DFT results

* tetragonal Ac2Pd6Si (P4mm), (001)-oriented surface: RPBE (remark: on the AcPd side of (001), with the saddle 0.42 eV below the gas) RPBE activation energy for CO2 dissociation from the gas phase 0.00 eV
* trigonal Ta12C7 (P31m): r2SCAN meta-GGA calculated electronic band gap 0.00 eV